Calculated properties

| crystal | symmetry | system | method | remark | result |
|---|---|---|---|---|---|
| HCHO on Al-terminated RuAl(100) | - | - | rev-vdW-DF2 | this method missed its lab check | adsorbate binding energy (negative = attractive) -1.89 eV; formation energy relative to CH4(g), H2O(g) and H2(g) 0.44 eV |
| amorphous In-Ga-Zn oxide (In:Ga:Zn = 10:1:1) | - | In atom (neighbours O at 2.11, 2.14, 2.25, 2.34, 2.38 and 2.41 Å; nearest metal Ga at 3.17 Å; 5.49 Å from the defect) at an O vacancy (charge +1; the missing O was bonded to 3 In and 1 Zn; nearest metals In at 2.2 Å, In at 2.2 Å, Zn at 2.7 Å, In at 2.8 Å and Zn at 3.7 Å) | HSE06 on r2SCAN geometries | not checked against measurements; a learned potential made the glass; this method's Ga and In couplings were 30 to 70% too small in two measured radicals; the isotropic part lacks core polarization; this form is never the stable one in HSE06 | isotropic hyperfine parameter a for In-115 73.9 MHz; smallest-magnitude principal value of the ¹¹⁵In hyperfine tensor 73.0 MHz; ¹¹⁵In hyperfine coupling tensor principal component (intermediate in magnitude) 73.2 MHz; ¹¹⁵In hyperfine interaction along the principal axis of strongest coupling 75.5 MHz |
| amorphous In-Zn oxide (In:Zn = 1:3) | - | O atom (bonded to 3 In and 1 Zn; 3.86 Å from the defect) at an O vacancy holding two H (charge 0; as two H on metals; the missing O was bonded to 3 In and 1 Zn; nearest metals In at 2.1 Å, Zn at 2.1 Å, In at 2.2 Å, In at 2.6 Å and Zn at 2.9 Å) | LAK on r2SCAN geometries | such values missed their lab check; a learned potential made the glass | ¹⁷O quadrupolar coupling constant C_Q -3.88 MHz |
| AlMe3 adsorbed on Si0.5Ge0.5(100), with OH on each dimer's Si and H on its Ge, on alternate sides of the row | - | coverage 0.82 per nm², reacted: split into AlC2H7O (with OH from the surface, unbound) and CH3 (on Si), 1 Al-C bond opened | r2SCAN+rVV10 | not checked against measurements; one random arrangement of the alloy; counts from the monomer, though the vapour can be largely dimers; other products may be lower | reaction energy for chemisorption from the gas, with reaction at the surface (negative = exothermic) -1.72 eV |
| rhodium silicide | P213, cubic | randomly distributed Rh_Si substitutional defects, mean over directions with stationary atoms, defect-to-lattice-site ratio 6.2:100, or 12% of the silicon positions | PBEsol + Kubo-Greenwood | not checked against measurements; may be somewhat high, as the method gives the perfect crystal a resistivity too; the host has few or slow carriers, so it may be off severalfold | residual electrical resistivity 184 μΩ·cm; ρ_res/c (c = defect concentration) 29 μΩ cm per % of sites |
| splitting of the Ge-H bond of the SiGe model compound Ge(SiH3)3-H by the F⁻ anion in water | - | adduct-free direct pathway, 1 M etchant, 3 added explicit waters | ωB97M-V/SMD//B3LYP-D4 | this method missed its lab check; the change with temperature is unreliable; a lower path may exist; ωB97M-V's barriers for Ge and SiGe are far above those from measured etch rates | ΔG‡(80 °C, largest rise from reactants or any earlier minimum) 192.6 kJ/mol; per-bond log10 TST rate (rate in s⁻¹) for 1 M etchant at T = 80 °C -15.6 |
| clean Co(0001) surface | - | reaction Ru(tmm)(CO)3 → C7H5O3Ru* + H* (by C-H scission; Ru(tmm)(CO)3 = tricarbonyl(trimethylenemethane)ruthenium) at a full inhibitor layer of (dimethylamino)trimethylsilane (bound by SiMe3(NMe2) → SiC5H14N* + ½ H2; 2.0 per nm²), simulation cell cross-section 1.47 nm² | optB88-vdW//r2SCAN+rVV10 | not checked against measurements; the inhibitors move aside, over an unknown barrier | reaction energy from the separated reactants to the adsorbed products -1.63 eV |
| isolated neutral Ne–Na diatomic system | - | lowest-lying state found, unrestricted orbitals | scalar-relativistic r2SCAN | - | spin-squared expectation value ⟨S²⟩ at 2.4 Å 0.75; spin-squared expectation value ⟨S²⟩ at 2.6 Å 0.75; spin-squared expectation value ⟨S²⟩ at 2.8 Å 0.75 |
| hydroxylated ZrO2(-111) in the monoclinic phase, with 4.5 bridging OH/nm² | - | reaction Mo(CO)6 → MoC6O6* (in which its C bonds to the surface's O), simulation cell cross-section 1.33 nm² | ωB97M-V//r2SCAN+rVV10 | not checked against measurements | reaction energy from the separated reactants to the adsorbed products -0.42 eV |
| isolated neutral Li–Mn diatomic system | - | lowest state identified, atoms colliding head-on, vs. initial relative kinetic energy | scalar-relativistic ωB97M-V | not checked against measurements | minimum interatomic separation R_min in a collision at 1 eV 1.911 angstrom; minimum interatomic separation R_min in a collision at 3 eV 1.536 angstrom; minimum interatomic separation R_min in a collision at 10 eV 1.123 angstrom; minimum interatomic separation R_min in a collision at 30 eV 0.859 angstrom; minimum interatomic separation R_min in a collision at 100 eV 0.616 angstrom; minimum interatomic separation R_min in a collision at 300 eV 0.4175 angstrom |
| wurtzite GaN with Gd on 8.33% of the cation sites | - | (0001) film at -3% biaxial strain, one quasi-random Ga44Gd4N48 cell, single domain | DFT-r2SCAN | not checked against measurements | C11 354 GPa; C12 167 GPa; C13 120 GPa; C33 387 GPa; C44 75 GPa |
| wz-GaN:Mg,Mo with 6.25% Mg and 2.08% Mo as percentages of all cation sites | - | fully relaxed, single Ga44Mg3MoN48 SQS | DFT-PBEsol | not checked against measurements | static dielectric tensor component ε_11 = ε_22 at constant strain (3 ∥ c) 10.79; static k value along c at fixed strain 12.32 |
| β-Si3N4(0001) with NH2 and NH coverages of 6.0 and 6.0 nm⁻² | - | etch step (*N)2SiF2 + HF(g) + iPrOH(g) → (*N)SiF3 + *NH + CH3(CH(CH3)(OH))(g) (HF breaking the Si-N back bond, with iPrOH as the proton's relay; once the site has reacted with 1 HF; the site also has a dative bond to *NH2), supercell cross-section 1.50 nm² | HSE06-D3(BJ)//r2SCAN+rVV10 | r2SCAN+rVV10 missed its lab check on barriers; a lower path may exist | saddle-point energy relative to the separated-reactant asymptote -0.09 eV; transition-state energy relative to the adsorbed products 0.96 eV |
| zincblende indium phosphide | - | H_i defect, q = +1, defect density 1×10²⁰ cm⁻³, without phonon-carrier scattering | r2SCAN + T-matrix and Boltzmann transport | this method missed its lab check on dopants that give free carriers; the defect's scattering is probably a little low; rough, as an atom is too loosely held to be harmonic | κ_lat at 300 K with boundary scattering (L = 20 nm) 3.80 W/m·K; κ_lat at 300 K with boundary scattering (L = 100 nm) 7.88 W/m·K; κ_lat at 300 K with boundary scattering (L = 1000 nm) 13.5 W/m·K |
| GaAs(110) surface carrying 13.3 adsorbed chlorine atoms per nm², with no adsorbates beforehand | - | 1.35 nm^2 surface supercell | r2SCAN+rVV10 | a rebuilt layer, which a real surface needn't reach | number of broken back bonds per cell 18 |
| SiOCH model surface of methylated a-SiO2 (2.8 Si-CH3/nm², 1.4 OH/nm²) | - | reaction C4H12NSi* + H2O → C4H13NOSi + H* at a full inhibitor layer of bis(dimethylamino)dimethylsilane (bound by SiMe2(NMe2)2 + H* → SiC4H12N* + C2H7N; 0.7 per nm²), A = 1.45 nm², P = 10 Pa | transition-state theory on ωB97M-V//r2SCAN+rVV10 | r2SCAN+rVV10 missed its lab check on layers' densities and losses; one patch of a glass that a learned potential made; the slab may have a lower form | base-10 logarithm of the per-site net rate in s⁻¹ at 150 °C, assuming no competing reactions -16.6; base-10 logarithm of the per-site net rate in s⁻¹ at 250 °C, assuming no competing reactions -13.5; base-10 logarithm of the per-site net rate in s⁻¹ at 350 °C, assuming no competing reactions -11.4; base-10 logarithm of the per-site net rate in s⁻¹ at 450 °C, assuming no competing reactions -9.8 |
| lone Ru adatom at an A-type step edge on the Ru(0001) surface | - | - | RPBE | - | total-energy difference, adatom at the base of the step minus adatom on the terrace -0.955 eV |
| the reaction Si3H8* → SiH3SiH2SiH2* + H* on Si-terminated tetragonal MoSi2(112) | - | - | rev-vdW-DF2 | not checked against measurements | ΔE_rxn (species adsorbed separately) -1.16 eV |
| amorphous Si44O66 cell representing SiOₓ at x = 1.5 | - | one H2 molecule, lowest-energy site in one cell, centered 3.05 Å from the nearest atom of the pristine glass, shortest contact H–O 2.89 Å | PBE0-D3(BJ) on r2SCAN+rVV10 geometries | not checked against measurements; the glass is a bond-switching model | incorporation energy relative to the isolated gas species (negative if bound) -0.16 eV |
| ordered Hf0.5Zr0.5O2 | Pc, monoclinic | nearest-neighbor Ga_Hf–V_O pair, polar orthorhombic phase, Hf and Zr in alternate (001) planes, charge +1, on the O site with 2 Hf at 2.04 to 2.14 Å and 1 Zr at 2.17 Å, atom: O with 1 Ga at 1.96 Å, 2 Zr at 2.20 to 2.33 Å and 1 Hf at 2.44 Å, 2.0 Å from the defect | r2SCAN ΔSCF | such values missed their lab check | oxygen 1s core-electron binding energy minus its value at the same site in the defect-free lattice 0.22 eV; O 1s core-level binding energy shift relative to the average over O sites in the perfect crystal 0.44 eV; initial-state contribution to the O 1s core-level shift relative to the same site in the perfect crystal 0.42 eV; core-hole screening component of the oxygen 1s XPS chemical shift vs. the same crystallographic site in the defect-free crystal -0.20 eV |
| gaseous IrO2 | - | name: iridium dioxide | ωB97M-V//ωB97X-D3(BJ) | not checked against measurements | IP_ad 10.64 eV; vertical EA 3.46 eV; adiabatic electron affinity EA_ad 3.50 eV; anion vertical electron detachment energy (VEDE) 3.57 eV |
| monoclinic hafnium oxide | - | C_i defect, spin magnetic moments of 0 and 1 μB in charge states +2 and +1, respectively | DD-r2SCAN | such values missed their lab check | FWHM at 0 K of the luminescence from electron capture by a centre of charge +2 0.54 eV |
| InGaZnO4 in a low-density amorphous state at 5.53 g/cm³ | - | Zn atom (bonded to 4 O; 2.74 Å from the defect) at interstitial H (charge -1; as a hydroxyl; nearest metals Ga at 2.3 Å, Zn at 2.4 Å, Zn at 2.7 Å, Ga at 2.8 Å and In at 2.9 Å) | DFT-r2SCAN | such values missed their lab check; a learned potential made the glass; metals trap two of the electrons, and in HSE06 such forms are almost never as stable as charge +1; the sign means little, as η is near 1 | C_Q (e²qQ/h) of ⁶⁷Zn -14.0 MHz; EFG asymmetry parameter η 0.92 |
| a free-standing (100) film of 6 cation layers cut from α-PbO2-type (Pbcn) SnO2 | - | indexed on a 4.7 × 5.7 × 5.2 Å cell, with 2 HF taken up on each face per 30 Å² cell | r2SCAN+rVV10 | not checked against measurements | average bond length d_avg of F at the surface (cation coordination number 1) 1.94 angstrom; mean q_Bader of surface F bound to 1 cation -0.74 e; average surface M–O_3c bond length 2.06 angstrom; avg. Bader charge of surface O (CN = 3) -1.30 e; ⟨M–OH⟩ bond length for surface OH shared by 2 metal centers 2.09 angstrom; avg. OH Bader charge (at the surface, bound to 2 cations) -0.60 e |
| the reaction BHOH* → BOH* + H* on Mo(321) | - | - | harmonic transition-state theory on RPBE//rev-vdW-DF2 | - | log10 of the forward rate coefficient in s⁻¹ at 200 °C 12.0; log10 of the forward rate coefficient in s⁻¹ at 300 °C 12.3; log10 of the forward rate coefficient in s⁻¹ at 400 °C 12.4; log10 of the reverse rate constant in s⁻¹ at 300 °C, per site at unit coverages 8.6 |
| Be-doped monoclinic Hf0.5Zr0.5O2 (P21/c) with Be on 3.12% of cation sites and charge-compensating vacancies on 1.56% of O sites | - | -2% biaxial strain relative to the polar phase's (111) plane, lowest-energy orientation for this phase, one Zr16Hf15BeO63 SQS cell | DFT-r2SCAN | not checked against measurements; the monoclinic phase is strongly distorted | calculated VBM–CBM gap (counting any defect levels) 4.51 eV |
| CuAl | C2/m, monoclinic | randomly distributed Cu_Al substitutional defects, 6% of Al sites, equivalent to 3.0 per 100 total lattice sites | DFT-PBEsol | - | minimum interatomic distance r_min for Al-Al pairs 2.78 angstrom; d_min(Al–Cu) 2.33 angstrom; minimum interatomic distance r_min for Cu-Cu pairs 2.38 angstrom |
| (0001) face of graphite | - | one impact of a neutral 5 eV Ar atom, target at 0 K, bombarded at 60° to the normal, line of incidence 1.62 and 0.99 Å from two C atoms in the top surface plane | r2SCAN molecular dynamics | not checked against measurements; one trajectory, not a mean | angle between the outgoing direction of the reflected Ar and the surface normal 67 degrees; lab-frame scattering angle of reflected Ar w.r.t. its incident direction 53 degrees |
| the reaction RhCl3* + BH2* → RhCl2* + BH2Cl* on Rh(111) | - | - | harmonic transition-state theory on RPBE//rev-vdW-DF2 | - | log10 of the forward rate constant in site⁻¹ s⁻¹ at 200 °C and unit coverages 6.0; log10 of the forward rate constant in site⁻¹ s⁻¹ at 300 °C and unit coverages 7.1; log10 of the forward rate constant in site⁻¹ s⁻¹ at 400 °C and unit coverages 7.8; log10 of the reverse rate constant in s⁻¹ at 300 °C, per site at unit coverages 7.6 |
| bond scission in SiCl3CH3* yielding SiCl2CH3* + Cl* on Si-terminated HfSi(210) (axes chosen so that b < c < a) | - | - | harmonic transition-state theory on r2SCAN+rVV10//rev-vdW-DF2 | the same calculation in rev-vdW-DF2 missed its lab check on barriers | log10 of the forward rate coefficient in s⁻¹ at 200 °C 8.6; log10 of the forward rate coefficient in s⁻¹ at 300 °C 9.3; log10 of the forward rate coefficient in s⁻¹ at 400 °C 9.7; log10 of the reverse rate constant in s⁻¹ at 300 °C, per site at unit coverages -6.5; log10 γ at 300 °C, γ = reaction probability per gas-surface collision -0.9 |
| gas-phase dissociation AcOMe⁺ → CH3C(O)OCH2⁺ + H | - | parent molecule: methyl acetate | ωB97M-V//ωB97X-D3(BJ) | not checked against measurements | 0 K dissociation energy 1.26 eV |
| amorphous In-Ga oxide (In:Ga = 3:1) | - | O atom (bonded to 2 In and 1 Ga at 1.85 to 2.18 Å), defect-free, quenched sample 1 | LAK on r2SCAN geometries | such values missed their lab check; a learned potential made the glass | ¹⁷O quadrupolar coupling constant C_Q 5.24 MHz |